Formula  System  Method  Remark  Core-level Mg 2p binding-energy shift (relative to the perfect crystal) [eV]  Initial-state part of the Mg 2p shift (relative to the perfect crystal) [eV]  Final-state (screening) part of the Mg 2p shift (relative to the perfect crystal) [eV]
periclase (MgO)  nitrogen-fluorine pair (N$_\text{O}$–F$_\text{O}$), charge 0, atom: Mg with 1 N at 2.04 Å, 4 O at 2.04 to 2.13 Å and 1 F at 2.28 Å, 2.0 Å from the defect  r²SCAN ΔSCF  such values missed their lab check, which had only other elements; the frozen core may make Mg's shifts 10 to 20% too large  -0.34  -0.25  -0.09